Computed values

formula	space group	system	method	computed band gap [eV]
HfZrCoSi$_2$	C2/m, no. 12	(010) slab, 5.8 Å thick	HSE	0.0
Cd5HgTe6	C2	(100) surface, 13.8 Å film	HSE	1.7
La$_6$Co$_2$N	C2/m, no. 12	-	r2SCAN+rVV10+SOC	0.0
KBiSSe	R3m, no. 160	(11-20) slab, 8.3 Å thick	GGA-PBEsol	1.9